the reaction Al(CH$_3$CH(CH$_2$)CH$_3$)(Cp)* → Al(CH$_3$CH(CH$_2$)CH$_3$)* + (Cp)* on Al-terminated Ni$_2$Al$_3$(10$\bar{1}$1) was studied in harmonic transition-state theory on RPBE//rev-vdW-DF2 (remark: no saddle, as the path falls straight to the products), where its log10 of the rate constant of the forward reaction in s⁻¹ at 200 °C equals 12.7, its log10 of the rate constant of the forward reaction in s⁻¹ at 300 °C equals 12.9, its log10 of the rate constant of the forward reaction in s⁻¹ at 400 °C equals 13.0 and its log10 of the backward rate constant in site⁻¹ s⁻¹ at 300 °C and unit coverages equals 2.8. Within HSE06 on r²SCAN geometries, an H atom (neighbours Ga at 1.58 Å (which has 3 O), Zn at 1.67 Å (3 O); nearest O at 2.27 and 2.65 Å) at an O vacancy holding one H (charge -1; as H on metal; the missing O was bonded to 1 In, 2 Ga and 1 Zn; nearest metals Ga at 1.7 Å, Zn at 2.1 Å, In at 2.3 Å, Ga at 2.6 Å and Ga at 3.4 Å) in a-InGaZnO (In:Ga:Zn = 1:4:1) (remark: such values missed their lab check, which had only other elements; a learned potential made the glass; metals trap two of the electrons, and in HSE06 such forms are almost never as stable as charge +1; includes a lasting rearrangement of the glass) is found to have a ²H quadrupole coupling constant C_Q of 0.108 MHz and a η (EFG) of 0.14.